| crystal | space group | experiment | theory | remark | result |
|---|---|---|---|---|---|
| monoclinic TaSe2H | Cm, #8 | - | HSE06+D3 | - | polycrystalline shear modulus in the Voigt-Reuss-Hill approximation 30.33 GPa; E_VRH 74.75 GPa; Poisson's ratio from the Hill-averaged bulk and shear moduli 0.232 |
| tetragonal Ti2NiZn5 | I4/mmm, #139 | - | MACE-MPA-0 (machine-learned potential) | - | polycrystalline shear modulus in the Voigt-Reuss-Hill approximation 44.98 GPa; E_VRH 118.5 GPa; elastic stiffness constant C11 162.2 GPa; elastic stiffness constant C12 57.11 GPa; elastic stiffness constant C13 100.9 GPa; elastic stiffness constant C33 130.8 GPa |
| Hf2Zr6ON | Fm-3m | - | MACE-MPA-0 (machine-learned potential) | - | polycrystalline shear modulus in the Voigt-Reuss-Hill approximation 51.45 GPa; E_VRH 134.9 GPa; maximum phonon frequency at Γ (simulation cell) 494.5 cm-1; energy of mixing ΔE_mix (reference states: HfZr3O and HfZr3N, both in space group Pm-3m) 7.836 meV atom⁻¹; Poisson's ratio from the Hill-averaged bulk and shear moduli 0.311; speed of sound (longitudinal, polycrystalline) 4.782 km s⁻¹ |
| hexagonal Au2SnBi | P-6m2, #187 | - | PET-OMAD-S (machine-learned potential) | - | polycrystalline shear modulus in the Voigt-Reuss-Hill approximation 19.81 GPa; E_VRH 55.09 GPa; elastic stiffness constant C11 104.6 GPa; elastic stiffness constant C12 69.66 GPa; elastic stiffness constant C13 69.38 GPa; elastic stiffness constant C33 136.1 GPa |
| monoclinic MgSnAt4 | C2/m, #12 | - | PET-MAD-S 1.6+D3(BJ) (machine-learned potential) | - | polycrystalline shear modulus in the Voigt-Reuss-Hill approximation 7.49 GPa; E_VRH 18.69 GPa; Poisson's ratio from the Hill-averaged bulk and shear moduli 0.248 |
| TiFePt2 | I4/mmm | - | EAM (force field) | - | polycrystalline shear modulus in the Voigt-Reuss-Hill approximation 62.49 GPa; E_VRH 171.3 GPa; elastic stiffness constant C11 261.4 GPa; elastic stiffness constant C12 194.7 GPa; elastic stiffness constant C13 199.0 GPa; elastic stiffness constant C33 284.5 GPa |
| orthorhombic TaNb3N4 | Imm2, #44 | - | PET-OMAD-S (machine-learned potential) | - | polycrystalline shear modulus in the Voigt-Reuss-Hill approximation 191.7 GPa; E_VRH 474.6 GPa; Poisson's ratio from the Hill-averaged bulk and shear moduli 0.238 |
| tetragonal Y2PdPtGa4Al8 | I4/mmm, #139 | - | MACE-MPA-0 (machine-learned potential) | - | polycrystalline shear modulus in the Voigt-Reuss-Hill approximation 42.66 GPa; E_VRH 111.1 GPa; maximum phonon frequency at Γ (simulation cell) 329.0 cm-1; energy of mixing ΔE_mix (reference states: YPdGa2Al4 and YPtGa2Al4, both in space group P4/mmm) 1.236 meV atom⁻¹; Poisson's ratio from the Hill-averaged bulk and shear moduli 0.302; speed of sound (longitudinal, polycrystalline) 5.244 km s⁻¹ |
| Pt5PdNi6 | Immm | - | EAM (force field) | - | polycrystalline shear modulus in the Voigt-Reuss-Hill approximation 56.76 GPa; E_VRH 156.3 GPa; Poisson's ratio from the Hill-averaged bulk and shear moduli 0.376; speed of sound (longitudinal, polycrystalline) 4.273 km s⁻¹; transverse acoustic velocity v_T in polycrystalline form 1.903 km s⁻¹; Debye temperature from elastic constants 274.3 K |
| C | Fd-3m | shear modulus = 534.3 GPa (diamond, Brillouin scattering), Young's modulus = 1141 GPa (diamond), C11 = 1076.4 GPa (cubic, 298 K), C12 = 125.2 GPa (diamond), C44 = 576 GPa (cubic, single crystal), Poisson's ratio = 0.07 (diamond, 298 K) | GGA-PBEsol | - | polycrystalline shear modulus in the Voigt-Reuss-Hill approximation 529.6 GPa; E_VRH 1143 GPa; elastic stiffness constant C11 1074 GPa; elastic stiffness constant C12 141.3 GPa; elastic stiffness constant C44 576.5 GPa; Poisson's ratio from the Hill-averaged bulk and shear moduli 0.079 |
| monoclinic Rb2O4ICl | C2/m, #12 | - | MACE-MPA-0 (machine-learned potential) | - | polycrystalline shear modulus in the Voigt-Reuss-Hill approximation 8.80 GPa; E_VRH 22.81 GPa; maximum phonon frequency at Γ (simulation cell) 750.5 cm-1; energy of mixing ΔE_mix (reference states: RbO2Cl and RbO2I, both in space group Cmcm) 33.18 meV atom⁻¹; Poisson's ratio from the Hill-averaged bulk and shear moduli 0.297; speed of sound (longitudinal, polycrystalline) 2.908 km s⁻¹ |
| tetragonal Sc4CS3 | I4/mmm, #139 | - | PET-OMat-S (machine-learned potential) | - | polycrystalline shear modulus in the Voigt-Reuss-Hill approximation 69.03 GPa; E_VRH 169.2 GPa; elastic stiffness constant C11 248.2 GPa; elastic stiffness constant C12 37.76 GPa; elastic stiffness constant C13 39.58 GPa; elastic stiffness constant C33 199.5 GPa |
| tetragonal TiTa2Ru5Al2 | P4/mmm, #123 | - | SevenNet-0 (machine-learned potential) | - | polycrystalline shear modulus in the Voigt-Reuss-Hill approximation 53.82 GPa; E_VRH 149.8 GPa; elastic stiffness constant C11 299.0 GPa; elastic stiffness constant C12 191.8 GPa; elastic stiffness constant C13 199.1 GPa; elastic stiffness constant C33 292.0 GPa |
| hexagonal Pd3Cu | P6_3/mmc, #194 | - | EAM (force field) | - | polycrystalline shear modulus in the Voigt-Reuss-Hill approximation 47.67 GPa; E_VRH 131.1 GPa; elastic stiffness constant C11 256.9 GPa; elastic stiffness constant C12 156.4 GPa; elastic stiffness constant C13 119.8 GPa; elastic stiffness constant C33 266.2 GPa |
| orthorhombic ZrTa5Mo6 | Immm, #71 | - | EAM (force field) | - | polycrystalline shear modulus in the Voigt-Reuss-Hill approximation 81.32 GPa; E_VRH 216.1 GPa; Poisson's ratio from the Hill-averaged bulk and shear moduli 0.329; speed of sound (longitudinal, polycrystalline) 4.993 km s⁻¹; transverse acoustic velocity v_T in polycrystalline form 2.521 km s⁻¹; Debye temperature from elastic constants 327.3 K |
| hexagonal Co3Pd | P6_3/mmc, #194 | - | MACE-MPA-0 (machine-learned potential) | - | polycrystalline shear modulus in the Voigt-Reuss-Hill approximation 82.12 GPa; E_VRH 214.1 GPa; elastic stiffness constant C11 297.0 GPa; elastic stiffness constant C12 131.1 GPa; elastic stiffness constant C13 110.8 GPa; elastic stiffness constant C33 338.3 GPa |
| hexagonal LiBaBi | P6_3/mmc, #194 | - | SevenNet-0 (machine-learned potential) | - | polycrystalline shear modulus in the Voigt-Reuss-Hill approximation 14.97 GPa; E_VRH 38.81 GPa; elastic stiffness constant C11 65.58 GPa; elastic stiffness constant C12 26.41 GPa; elastic stiffness constant C13 21.94 GPa; elastic stiffness constant C33 33.31 GPa |
| tetragonal TaV5Cr2 | I4/mmm, #139 | - | MACE-MPA-0 (machine-learned potential) | - | polycrystalline shear modulus in the Voigt-Reuss-Hill approximation 52.46 GPa; E_VRH 145.4 GPa; maximum phonon frequency at Γ (simulation cell) 283.6 cm-1; energy of mixing ΔE_mix (reference states: V3Cr and Ta3Cr, both in space group P4/mmm) 37.51 meV atom⁻¹; Poisson's ratio from the Hill-averaged bulk and shear moduli 0.386 |
| RbPbTlBr6 | P312 | - | PET-OMAD-S (machine-learned potential) | - | polycrystalline shear modulus in the Voigt-Reuss-Hill approximation 3.88 GPa; E_VRH 10.47 GPa; elastic stiffness constant C11 20.38 GPa; elastic stiffness constant C12 14.87 GPa; elastic stiffness constant C13 7.63 GPa; elastic stiffness constant C33 11.80 GPa |
| tetragonal Sc4ZrTaCo6 | I4/mmm, #139 | - | MACE-MPA-0 (machine-learned potential) | - | polycrystalline shear modulus in the Voigt-Reuss-Hill approximation 59.61 GPa; E_VRH 154.9 GPa; maximum phonon frequency at Γ (simulation cell) 254.9 cm-1; energy of mixing ΔE_mix (reference states: Sc2ZrCo3 and Sc2TaCo3, both in space group P4/mmm) 5.138 meV atom⁻¹; Poisson's ratio from the Hill-averaged bulk and shear moduli 0.299; speed of sound (longitudinal, polycrystalline) 5.339 km s⁻¹ |
| tetragonal BaCa3Mg4Bi8 | I4mm, #107 | - | SevenNet-0 (machine-learned potential) | - | polycrystalline shear modulus in the Voigt-Reuss-Hill approximation 9.51 GPa; E_VRH 25.00 GPa; maximum phonon frequency at Γ (simulation cell) 205.9 cm-1; energy of mixing ΔE_mix (reference states: BaMgBi2 and CaMgBi2, both in space group P4/nmm) 4.758 meV atom⁻¹; Poisson's ratio from the Hill-averaged bulk and shear moduli 0.314; speed of sound (longitudinal, polycrystalline) 2.303 km s⁻¹ |
| rhombohedral SrLa3MgIn3 | R3m, #160 | - | PET-MAD-S 1.6 (machine-learned potential) | - | polycrystalline shear modulus in the Voigt-Reuss-Hill approximation 15.71 GPa; E_VRH 41.63 GPa; maximum phonon frequency at Γ (simulation cell) 170.7 cm-1; energy of mixing ΔE_mix (reference states: La4MgIn3 and Sr4MgIn3, both in space group R-3m) -8.791 meV atom⁻¹; Poisson's ratio from the Hill-averaged bulk and shear moduli 0.325; speed of sound (longitudinal, polycrystalline) 3.243 km s⁻¹ |
| monoclinic SbSeO | C2, #5 | - | MACE-MPA-0+D3(BJ) (machine-learned potential) | doubtful: it relaxed to a cell whose proportions differ from the given one's by over 8% | polycrystalline shear modulus in the Voigt-Reuss-Hill approximation 15.06 GPa; E_VRH 38.99 GPa; Poisson's ratio from the Hill-averaged bulk and shear moduli 0.294 |
| monoclinic Ba2SnTe3 | C2/c, #15 | - | PET-OMAD-S (machine-learned potential) | - | polycrystalline shear modulus in the Voigt-Reuss-Hill approximation 15.36 GPa; E_VRH 39.21 GPa; Poisson's ratio from the Hill-averaged bulk and shear moduli 0.276; speed of sound (longitudinal, polycrystalline) 3.003 km s⁻¹; transverse acoustic velocity v_T in polycrystalline form 1.669 km s⁻¹; Debye temperature from elastic constants 163.2 K |